* α-cristobalite SiO2(101) with 4.9 single silanols per nm², C atom (in C12H14O3Y; bonded to 3 C and Y; C-C 1.41 to 1.50 Å, C-Y 2.69 Å) of the adsorbed product of the step O-Y(MeCp)2* + O3 → O-Y(MeCp)(MeCpO3)* (earlier: Y(MeCp)3 binds at O-H and loses MeCp as MeCpH), coverage 0.61 per nm²: r2SCAN ΔSCF on r2SCAN+rVV10 geometries (remark: its lab check passed, but had no case like this; the product may have lower forms) C 1s binding energy (referenced to the vacuum level of the adsorbate-free surface, calibrated to one measured line) 289.54 eV
* Si₃N₄(0001) (β phase, NH₂: 6.0 nm⁻², NH: 6.0 nm⁻²), C atom (in a molecule with no bond to the surface; bonded to 2 H, N and C) of intact adsorbed (3-aminopropyl)triethoxysilane, adsorption density 0.67 nm⁻²: r2SCAN ΔSCF on r2SCAN+rVV10 geometries (remark: its lab check passed, but had no case like this) C 1s binding energy (referenced to the vacuum level of the adsorbate-free surface, calibrated to one measured line) 289.97 eV